Computed values

SrPt3Ge2 (P6/mmm) was studied in r2SCAN, where its states at Fermi level with spin-orbit coupling equals 0.65 per eV per atom.

Within r2SCAN+rVV10, Bi2SnY4 (I-42d) is found to have a states at Fermi level with spin-orbit coupling of 0.41 per eV per atom.

MgPrSn (I4/mmm) was studied in r2SCAN, where its states at Fermi level with spin-orbit coupling equals 0.43 per eV per atom.

AgPt12Sb3 (P4/mmm) was studied in r2SCAN, where its states at Fermi level with spin-orbit coupling equals 0.43 per eV per atom.

Hf2PSe2 (R-3m) was studied in r2SCAN+rVV10, where its states at Fermi level with spin-orbit coupling equals 0.25 per eV per atom.

Hf2ZrIrAg2Al3 (Amm2) was studied in r2SCAN, where its states at Fermi level with spin-orbit coupling equals 0.60 per eV per atom.

NpOs2Si2 (I4/mmm) was studied in r2SCAN, where its states at Fermi level with spin-orbit coupling equals 0.52 per eV per atom.

Ge3Rh4SbY2 (P-4m2) was studied in r2SCAN, where its states at Fermi level with spin-orbit coupling equals 0.40 per eV per atom.

Within r2SCAN, Y3Ni8Ir (R-3m) is found to have a states at Fermi level with spin-orbit coupling of 0.75 per eV per atom and a cohesive energy with spin-orbit coupling of 5.02 eV/atom.

CrFeTa2 (Fm-3m) was studied in r2SCAN, where its states at Fermi level with spin-orbit coupling equals 0.29 per eV per atom and its cohesive energy with spin-orbit coupling equals 5.79 eV/atom.

Within r2SCAN, ordered Hf0.2Ti0.8Zn (P4/mmm) is found to have a states at Fermi level with spin-orbit coupling of 0.25 per eV per atom and a cohesive energy with spin-orbit coupling of 3.43 eV/atom.

Within r2SCAN, Ir2PtV3 (Imma) is found to have a states at Fermi level with spin-orbit coupling of 0.76 per eV per atom and a cohesive energy with spin-orbit coupling of 5.90 eV/atom.

Ga2In2IrSr (Pmma) was studied in r2SCAN, where its states at Fermi level with spin-orbit coupling equals 0.24 per eV per atom.

Within r2SCAN+rVV10, GaPaTe (I4/mmm) is found to have a states at Fermi level with spin-orbit coupling of 0.86 per eV per atom.

Ni2SnTe (P-6m2) was studied in r2SCAN, where its states at Fermi level with spin-orbit coupling equals 0.43 per eV per atom.

Within r2SCAN, BaPd2Au (R-3m) is found to have a states at Fermi level with spin-orbit coupling of 0.32 per eV per atom.